LDA predicts that Nb2SSe3 (space group P-6m2) has a density of states within about 0.4 eV of the Fermi level of 0.746 states/eV per atom.

GGA-PBEsol gives Sr2Pt4Zn3Ga (space group C222) a density of states within about 0.4 eV of the Fermi level of 0.333 states/eV per atom.